PBEsol run on Co3 Ni1 Ru2 in P3m1, trigonal finished: lattice constant a = 2.587 Å, lattice constant c = 12.00 Å, density = 10.45 g/cm³, mean distance to the nearest neighbour = 2.463 Å, shortest distance between two atoms = 2.413 Å
r2SCAN run on Ca3 Ge4 Pt2 Rh2 in Immm, orthorhombic finished: lattice constant a = 4.163 Å, lattice constant b = 4.203 Å, lattice constant c = 24.79 Å
r2SCAN+D3(BJ) run on VSn2TaSe8 in P2/m finished: lattice constant a = 6.642 Å, lattice constant b = 3.630 Å, lattice constant c = 12.06 Å
HSE06 run on H2 K1 O2 P1 in C2/c, monoclinic finished: lattice constant a = 7.357 Å, lattice constant b = 7.469 Å, lattice constant c = 7.245 Å
r2SCAN run on Hf2MoPd in P4/mmm, W substituting for Mo, 1 in 8 finished: lattice constant a = 3.323 Å, lattice constant c = 6.546 Å, mean distance from the doped site to its 8 nearest neighbours = 2.836 Å, change in volume per atom = 0.073 %
r2SCAN run on Sc15 Si32 W1 in P1, triclinic finished: lattice constant a = 7.341 Å, lattice constant b = 7.361 Å, lattice constant c = 14.95 Å
r2SCAN run on ordered Ge₀.₅Si₀.₅O₂ in I4̄, tetragonal finished: lattice constant a = 4.961 Å, lattice constant c = 7.441 Å
r2SCAN run on Al1 La3 Zn2 in P4/mmm, tetragonal finished: lattice constant a = 3.730 Å, lattice constant c = 11.59 Å, density = 5.919 g/cm³, mean distance to the nearest neighbour = 3.258 Å, shortest distance between two atoms = 3.233 Å